- AuAg14Bi in Amm2, neutral silver vacancy (VAg) (site 1 of 7), 32-atom supercell: r2SCAN-L DOS near EF (about ±0.4 eV) 0.300 states/eV per atom
- Pb5S2Se2Te in Cm, tin-for-lead substitution (SnPb) (next to 3 S and 3 Se), 1 of 15 replaced: HISS+SOC (remark: doubtful: the cells may differ in a second way, such as a distortion that only some of them made, so their differences needn't come from the stated change) calculated width of the largest electronic gap close to EF 0.713 eV, calculated energy of the lowest unoccupied state relative to the highest occupied state 0.713 eV
- BaAuSn, film, in (11-20) orientation,, thickness ≈ 12 Å, Ge substituted for the outermost Sn: HSE06 work function Φ 3.34 eV
- NbIr2 in P-1: LDA DOS near EF (about ±0.4 eV) 0.733 states/eV per atom
- Ga4Al2N3P3 in P2, neutral N vacancy (next to 2 Al and 2 Ga), 24-atom cell, from the pure elements: LDA (remark: doubtful: it includes the strain energy of another functional's geometry) E_form 2.96 eV
- KBiO2(100) surface in C2/c, 6.4 Å slab: HSE06 calculated lowest direct band-gap energy E_dir 3.386 eV
- MnRhP in P-62m, chlorine-for-phosphorus substitution (ClP) (next to 3 Mn and 6 Rh), 1 of 9 replaced: HSE06 (remark: doubtful: it includes the strain energy of another functional's geometry) substitutional energy 2.43 eV
- ordered FeTe1.5Se0.5 in Pm: PBEsol DOS near EF (about ±0.4 eV) 0.303 states/eV per atom
- Bi4Sb2SeTe8, germanium-for-antimony substitution (GeSb) in a sheet, 1 of 4 replaced: PBEsol length of lattice vector a 4.278 Å, unit-cell parameter b 11.27 Å, thickness t measured between outermost atomic centres 7.387 Å, ⟨d⟩ from the doped site to its 6 NNs 2.965 Å, per-atom area change ΔA/A0 -0.906 %
- LaZnC in C2/m, copper-for-zinc substitution (CuZn), 1 of 8 replaced: SevenNet-0 (machine-learned potential) substitutional energy 0.26 eV
- CaMnGe2O7 in C2, neutral Mn-on-Ge antisite, 33-atom cell: r2SCAN+rVV10 total spin magnetic moment of the cell 12 μ_B, maximum local spin moment 2.736 μ_B
- Li2InAlSe4 in I-42m, neutral lithium vacancy (VLi), 40-atom supercell: r2SCAN+rVV10 calculated width of the largest electronic gap close to EF 1.820 eV, calculated energy of the lowest unoccupied state relative to the highest occupied state 0.000 eV
- Rb2SiF6 in Fm-3m, (110) surface, 8.9 Å film: r²SCAN calculated energy band gap 7.63 eV
- Y8SiSe3S4 in R-3m, neutral S vacancy (site 2 of 2), 32-atom cell, from the pure elements: HSE06 (remark: doubtful: it includes the strain energy of another functional's geometry) E_form 4.66 eV
- IrCo(10-10) surface in P-3m1, 9.2 Å slab: LDA (remark: doubtful: it includes the strain energy of another functional's geometry) E_surf 3.27 J/m2
- TaNb2MoC2 in P3m1, manganese-for-tantalum substitution (MnTa), 1 of 4 replaced: r²SCAN length of lattice vector a 3.097 Å, unit cell dimension c 9.714 Å, ⟨d⟩ from the doped site to its 3 NNs 2.129 Å, ΔV_atom/V_atom -1.217 %